Computed values

silicon (100) surface, 2×1 dimer reconstruction, with one hydrogen atom on each dimer atom, reaction Si-H* + TiI4 → Si-TiI3* + HI, 1.18 nm² cell / HSE06-D3(BJ)//r2SCAN+rVV10 (remark: r2SCAN+rVV10 missed its lab check on barriers) / Ea from the adsorbed state: 1.41 eV / transition-state level, with the zero of energy at the separated reactants: 0.60 eV
SiOCH, modeled as methylated amorphous SiO2 with 2.8 Si-CH3 and 1.4 OH per nm², reaction OH* + OctPO3H2 → C8H18O3P* + H2O (OctPO3H2 = octylphosphonic acid), 2.90 nm² cell / ωB97M-V//r2SCAN+rVV10 (remark: r2SCAN+rVV10 missed its lab check on barriers; one patch of a glass that a learned potential made; the slab may have a lower form) / Ea from the adsorbed state: 0.75 eV / transition-state level, with the zero of energy at the separated reactants: -0.77 eV
otherwise bare Si(001)-(2×1), reaction Br* + H* → HBr(g) (recombinative desorption) at the two atoms of one dimer (Si-Br and Ge-H), 2.36 nm² cell / RPBE//r2SCAN+rVV10 (remark: r2SCAN+rVV10 missed its lab check on barriers; a lower path may exist; no saddle was found) / ΔE‡: 1.87 eV
a-Al2O3 with a surface OH coverage of 7.2 per nm², reaction [C2H5O]* + Mo(PhEt)2 → [C2H5O]Mo(PhEt)* + PhEt (Mo(PhEt)2 = bis(ethylbenzene)molybdenum) at a full inhibitor layer of ethanol (bound by EtOH + OH* → C2H5O* + H2O; 5.4 per nm²), 1.11 nm² cell / rev-vdW-DF2//r2SCAN+rVV10 (remark: not checked against measurements; an unconfirmed saddle; crowded by its periodic images; one patch of a glass that a learned potential made; the slab has a lower form) / Ea from the adsorbed state: 2.93 eV